First-principles data

Calculations on Ti3Nb2Fe7 [P-3m1] (double counting: fixed, bands: r2scan, kelvin: 600) with r2SCAN+DMFT at 600 K with a fixed double counting, paramagnetic yield a paramagnetic DMFT band gap of 0.0 eV, a maximum single-axis long-lived local moment of the paramagnetic phase from DMFT of 0.63 μ_B and a largest equal-time local moment along one axis in DMFT of 1.91 μ_B.